DFT results

| Compound | Space group | Case | Functional | Remark | E$_{f}$ [eV] |
|---|---|---|---|---|---|
| HgZn$_{7}$Se$_{8}$ | #6 | neutral selenium vacancy (V$_{\mathrm{Se}}$) (site 5 of 8), 32-atom supercell, elemental reference states | PET-MAD-S 1.6 (machine-learned potential) | - | 2.40 |
| Zn$_{5}$Se$_{3}$Te$_{2}$ | #160 | neutral selenium on the tellurium site (Se$_{\mathrm{Te}}$) (site 1 of 2), 40-atom supercell, elemental reference states | vdW-DF3-opt2 | doubtful: it includes the strain energy of another functional's geometry | -0.62 |
| Ti2Ir2NiCuAl2 | P-4m2 | neutral Ti-on-Cu antisite, 32-atom cell, from the pure elements | PET-OMat-S (machine-learned potential) | - | -0.34 |
| Ga$_{2}$Al$_{6}$As$_{5}$Sb$_{3}$ | #8 | neutral arsenic vacancy (V$_{\mathrm{As}}$) (site 3 of 5), 32-atom supercell, elemental reference states | HSE06 | doubtful: it includes the strain energy of another functional's geometry | 4.09 |
| Hf$_{7}$TaC$_{6}$N$_{2}$ | #8 | neutral hafnium vacancy (V$_{\mathrm{Hf}}$) (site 1 of 7), 48-atom supercell, elemental reference states | r²SCAN | - | 5.79 |
| Ga$_{7}$AlAs$_{7}$Sb | #160 | neutral antimony on the arsenic site (Sb$_{\mathrm{As}}$) (site 3 of 7), 48-atom supercell, elemental reference states | r²SCAN+rVV10 | doubtful: it includes the strain energy of another functional's geometry | 0.82 |
| Mg$_{2}$TiGa | #123 | neutral interstitial xenon atom (Xe$_{\mathrm{i}}$), 32-atom supercell, elemental reference states | PBEsol | - | 8.07 |
| Heusler ZrAu$_{2}$In | - | neutral interstitial hydrogen atom (H$_{\mathrm{i}}$), 32-atom supercell, elemental reference states | r²SCAN | doubtful | 1.17 |
| HfIr$_{2}$Zn | #225 | neutral zinc vacancy (V$_{\mathrm{Zn}}$), 32-atom supercell, elemental reference states | MACE-MPA-0 (machine-learned potential) | - | 2.12 |
| Hf$_{3}$Fe$_{2}$In | #123 | neutral hafnium on the iron site (Hf$_{\mathrm{Fe}}$), 24-atom supercell, elemental reference states | AM05 | doubtful: it includes the strain energy of another functional's geometry | 2.64 |
| Nb$_{6}$C$_{5}$N | #162 | neutral nitrogen on the carbon site (N$_{\mathrm{C}}$) (site 3 of 3), 36-atom supercell, elemental reference states | PET-OMat-S (machine-learned potential) | - | -1.35 |
| In$_{3}$Al$_{2}$P$_{5}$ | #8 | neutral indium vacancy (V$_{\mathrm{In}}$) (site 2 of 3), 30-atom supercell, elemental reference states | LDA | doubtful: it includes the strain energy of another functional's geometry | 4.72 |
| Ga$_{2}$B$_{4}$As$_{3}$Sb$_{3}$ | #156 | neutral arsenic vacancy (V$_{\mathrm{As}}$) (next to 1 B), 36-atom supercell, elemental reference states | PBEsol | - | 2.22 |
| YNiGe | #62 | neutral nickel on the germanium site (Ni$_{\mathrm{Ge}}$), 24-atom supercell, elemental reference states | LDA | doubtful: it includes the strain energy of another functional's geometry | 1.84 |
| YbBi$_{2}$O$_{4}$Cl | #123 | neutral oxygen vacancy (V$_{\mathrm{O}}$), 32-atom supercell, elemental reference states | optPBE-vdW | - | -0.17 |
| Ba$_{2}$PoMnO$_{6}$ | #225 | neutral manganese self-interstitial (Mn$_{\mathrm{i}}$), 40-atom supercell, elemental reference states | TM | not the ground state; doubtful: it includes the strain energy of another functional's geometry | 3.24 |
| In$_{4}$Ga$_{3}$AlP$_{8}$ | #6 | neutral gallium vacancy (V$_{\mathrm{Ga}}$) (site 2 of 3), 32-atom supercell, elemental reference states | r²SCAN+D3(BJ)-ATM | - | 4.59 |
| CaP$_{2}$N$_{4}$ | #9 | neutral nitrogen vacancy (V$_{\mathrm{N}}$) (site 2 of 4), 28-atom supercell, elemental reference states | r²SCAN | - | 3.33 |
| In2CrMnO6 | P1 | neutral O vacancy (site 1 of 6), 30-atom cell, from the pure elements | HSE06 | - | 4.14 |
| GeSi$_{7}$C$_{7}$Sn | #8 | neutral germanium on the silicon site (Ge$_{\mathrm{Si}}$) (site 5 of 7), 48-atom supercell, elemental reference states | PBEsol | - | 1.09 |
| Pd5AuAs | P4/mmm | neutral Au vacancy, 28-atom cell, from the pure elements | PET-OMAD-S (machine-learned potential) | - | 1.90 |
| Si2Se | - | neutral Si-on-Se antisite in a sheet, 24-atom cell, Se-rich | HSE06 | - | 2.58 |
| HfGeSiN4 | I212121 | neutral Ge vacancy, 28-atom cell, from the pure elements | rSCAN | doubtful: it includes the strain energy of another functional's geometry | 5.91 |
| La$_{4}$AsTe$_{7}$ | #115 | neutral interstitial hydrogen atom (H$_{\mathrm{i}}$), 24-atom supercell, elemental reference states | PBEsol | - | 1.09 |
| Yb$_{2}$CdS$_{4}$ | #141 | neutral cadmium vacancy (V$_{\mathrm{Cd}}$), 28-atom supercell, elemental reference states | HSE06 | doubtful: it includes the strain energy of another functional's geometry | 4.76 |
| La2PdZn | P21/m | neutral Zn vacancy, 32-atom cell, from the pure elements | r²SCAN+rVV10 | doubtful: it includes the strain energy of another functional's geometry | 0.97 |
| BaSr$_{4}$Ca$_{4}$ | #139 | neutral interstitial nitrogen atom (N$_{\mathrm{i}}$), 27-atom supercell, elemental reference states | r²SCAN+SOC | doubtful: it includes the strain energy of another functional's geometry | -2.02 |
| LaZr$_{2}$NbO$_{8}$ | #5 | neutral zirconium vacancy (V$_{\mathrm{Zr}}$) (8-fold site), 24-atom supercell, elemental reference states | PBEsol | - | 13.56 |
| FeCo$_{5}$Al$_{6}$ | #65 | neutral interstitial boron atom (B$_{\mathrm{i}}$), 36-atom supercell, elemental reference states | PBEsol | - | 3.08 |
| shandite Co3Sn2Se2 | R-3m | neutral Co vacancy, 28-atom cell, from the pure elements | r²SCAN | - | 0.02 |
| HfTiMo2N2 | Pm | neutral B interstitial, 24-atom cell, from the pure elements | r²SCAN | - | 0.59 |
| GaAl$_{7}$N$_{4}$P$_{4}$ | #8 | neutral nitrogen vacancy (V$_{\mathrm{N}}$) (site 1 of 4), 48-atom supercell, elemental reference states | PBEsol | - | 3.80 |